Simulation summary

(101)-oriented alpha-cristobalite SiO₂ with 4.9 Q3 Si-OH surface sites per nm², band of the antisymmetric Hf-O stretch of OH bonded to Hf (mixed with the bend of OH bonded to Hf; one mode per cell) at the reacting site before the step O-Hf(C5H5)(OH)2* + H2O → O-Hf(OH)3* + CpH (earlier: HfCp(NMe2)3 binds at O-H and loses NMe2 as HNMe2, then H2O replaces the grafted group's NMe2 with OH, releasing HNMe2 (twice)), 1.6 nm² cell
functional: r2SCAN+rVV10
mean length of the stretching bonds: 1.972 Å
Cartesian force constant between the bond's two atoms (along the bond): 18.6 eV/Å²
share of the named motion in the band: 52 %